Formula & Space group & Case & Method & Result \\
\hline
Pt$_{2}$IrMg$_{6}$ & P-3m1, #164 & 193Ir Mössbauer spectrum & r2SCAN & Ir Mössbauer isomer shift with respect to iridium metal 0.02 mm/s \\
Ti3NiSi3 & C2/m & - & r2SCAN & Drude plasma energy ħΩ_p 2.25 eV; rms band velocity at the Fermi level 2.20 ×10⁵ m/s; bulk resistivity × electron mean free path 22.7 ×10⁻¹⁶ Ω m²; ω$_{p}$,min 2.01 eV; plasma frequency along the direction where it is highest 2.50 eV; resistivity–mean free path product along the best axis 20.3 ×10⁻¹⁶ Ω m² \\
Zn$_{5}$CuY$_{6}$ & Cmmm, #65 & - & r2SCAN & Re ε$_{r}$ at 633 nm wavelength 1.8; optical dielectric constant (imaginary part, 633 nm) 16 \\
NiEuH$_{3}$ & Pm-3m, #221 & - & r2SCAN & mean Bader basin volume V$_{Bader}$ of Eu 17.3 Å³; mean Bader basin volume V$_{Bader}$ of Ni 12.5 Å³; mean Bader basin volume V$_{Bader}$ of H 5.7 Å³ \\
SrLaSi3 & Cmcm & - & r2SCAN & Drude plasma energy ħΩ_p 3.00 eV; rms band velocity at the Fermi level 4.17 ×10⁵ m/s; bulk resistivity × electron mean free path 24.4 ×10⁻¹⁶ Ω m²; ω$_{p}$,min 1.99 eV; plasma frequency along the direction where it is highest 4.03 eV; resistivity–mean free path product along the best axis 14.3 ×10⁻¹⁶ Ω m² \\
Ca2LaCu2Ge2 & R-3m & - & r²SCAN+rVV10 & orbital-resolved DOS at E$_{F}$ for Ca 3d (eV⁻¹ per Ca atom) 0.46; orbital-resolved DOS at E$_{F}$ for La 5d (eV⁻¹ per La atom) 0.92; orbital-resolved DOS at E$_{F}$ for La 4f (eV⁻¹ per La atom) 0.073; orbital-resolved DOS at E$_{F}$ for Cu 3d (eV⁻¹ per Cu atom) 0.14; orbital-resolved DOS at E$_{F}$ for Ge 4s (eV⁻¹ per Ge atom) 0.014; orbital-resolved DOS at E$_{F}$ for Ge 4p (eV⁻¹ per Ge atom) 0.58 \\
KCd2Zn2P3 & R-3m & - & r2SCAN & Zn–P nearest-neighbor distance 2.37 angstrom; Cd–P nearest-neighbor distance 2.59 angstrom; K–P nearest-neighbor distance 3.35 angstrom \\
TaZrBa$_{2}$S$_{6}$ & R-3m, #166 & - & r2SCAN & mean Bader basin volume V$_{Bader}$ of Ba 27.4 Å³; mean Bader basin volume V$_{Bader}$ of Zr 12.2 Å³; mean Bader basin volume V$_{Bader}$ of Ta 12.0 Å³; mean Bader basin volume V$_{Bader}$ of S 27.7 Å³ \\
Mn$_{6}$ScAs$_{4}$ & P-6m2, #187 & - & r2SCAN & total magnetic moment per atom 0.07 μB per atom \\
Sn$_{3}$AlPt$_{4}$Y$_{2}$ & P-4m2, #115 & - & r2SCAN & color coordinate L* 70; a* 6; yellowness (b*) 1; chroma C* 6 \\
KCs$_{4}$Br$_{5}$ & I4/mmm, #139 & - & r²SCAN+rVV10 & effective mass of holes in the a–b plane 12 m₀; m$_{h}$* (∥ c) 4.8 m₀ \\
PaSr$_{2}$Na$_{3}$O$_{6}$ & C2/m, #12 & - & r²SCAN + spin-orbit coupling & spin-orbit-induced spin splitting in the valence band 0.00 meV; spin-splitting coefficient α$_{VB}$ 0.00 eV Å; conduction-band spin splitting 0.00 meV; k-linear conduction-band spin-splitting coefficient 0.00 eV Å \\
Rh$_{2}$SbAs & P2$_{1}$/m, #11 & - & r2SCAN & Re ε$_{r}$ at 633 nm wavelength 8.0; optical dielectric constant (imaginary part, 633 nm) 20 \\
BiLa$_{4}$Te$_{2}$S & P2/m, #10 & - & r²SCAN+rVV10 & E$_{F}$-referenced center of mass of the occupied S 3p partial DOS -4.63 eV \\
In$_{3}$Ag$_{2}$Sc$_{3}$ & P-62m, #189 & - & r2SCAN & Drude plasma energy ħΩ_p 3.90 eV; rms band velocity at the Fermi level 4.71 ×10⁵ m/s; bulk resistivity × electron mean free path 15.9 ×10⁻¹⁶ Ω m²; ω$_{p}$,min 3.07 eV; plasma frequency along the direction where it is highest 5.17 eV; resistivity–mean free path product along the best axis 9.60 ×10⁻¹⁶ Ω m² \\
HgRb$_{2}$B$_{9}$Se$_{9}$ & P-1, #2 & - & r2SCAN & calculated bandgap 2.28 eV \\
Cu$_{2}$Pt$_{3}$Pd$_{4}$ & C2/m, #12 & - & r2SCAN & density of states at the Fermi level 1.31 per eV per atom \\
ZrTiV4 & I-4m2 & - & r2SCAN & incompressibility 113 GPa \\
CaBa$_{2}$Te$_{3}$ & Fddd, #70 & - & r²SCAN+rVV10 & convex hull distance ΔE$_{hull}$ 32 meV/atom; atomization energy per atom 4.38 eV/atom; ρ 4.91 g/cm³; formation energy E$_{f}$ calculated with spin–orbit coupling (SOC) -2.013 eV/atom \\
Ba2SbO5 & Pnma & - & r2SCAN & ρλ along the worst axis 117 ×10⁻¹⁶ Ω m²; transport spin polarization P$_{t}$ -100 % \\
VWCr2 & Fm-3m & - & r2SCAN & formation energy 0.05 eV/atom \\
AlAu$_{5}$Mn & P4/mmm, #123 & - & r2SCAN & modulus of rigidity (G) 28.8 GPa; Young's modulus of elasticity 80.4 GPa; ν 0.40; ρ 14.3 g/cm³; modulus of hydrostatic compression 129 GPa; universal anisotropy 0.92 \\
Tc$_{2}$CoKO$_{8}$ & P-3, #147 & - & r²SCAN+U & formation energy -1.67 eV/atom \\
Sc2CoNiAl4 & Amm2 & - & r2SCAN & Re ε$_{r}$ at 633 nm wavelength -0.84; optical dielectric constant (imaginary part, 633 nm) 20 \\
ScAuS$_{2}$ & C2/c, #15 & - & r2SCAN & convex hull distance ΔE$_{hull}$ 43 meV/atom; atomization energy per atom 4.71 eV/atom; ρ 5.83 g/cm³; formation energy E$_{f}$ calculated with spin–orbit coupling (SOC) -1.361 eV/atom \\
Ca$_{2}$I$_{3}$Cl & C2/m, #12 & - & r²SCAN+rVV10 & mean Bader basin volume V$_{Bader}$ of Ca 14.2 Å³; mean Bader basin volume V$_{Bader}$ of I 52.1 Å³; mean Bader basin volume V$_{Bader}$ of Cl 37.1 Å³ \\
ErAu4 & I4/m & - & r2SCAN & color coordinate L* 82; a* -2; yellowness (b*) 3; chroma C* 4 \\
InBF$_{4}$ & Pmn2$_{1}$, #31 & - & r2SCAN & B–F nearest-neighbor distance 1.40 angstrom; In–F nearest-neighbor distance 2.49 angstrom \\
IrRh & R-3m, #166 & - & r2SCAN & calculated E$_{g}$^SOC 0.00 eV \\
Bi$_{6}$SiTe$_{10}$ & R-3m, #166 & - & r²SCAN+rVV10 & incompressibility 31 GPa \\
Rh$_{3}$AlLi$_{4}$O$_{8}$ & R-3m, #166 & - & r²SCAN shifted to the HSE06 gap & refractive index perpendicular to the c axis at 589 nm 2.39; n (E ∥ c, λ = 589 nm) 2.13 \\
AuRh$_{3}$Mg$_{4}$ & R-3m, #166 & - & r2SCAN & mean Bader basin volume V$_{Bader}$ of Mg 5.2 Å³; mean Bader basin volume V$_{Bader}$ of Rh 24.7 Å³; mean Bader basin volume V$_{Bader}$ of Au 26.6 Å³ \\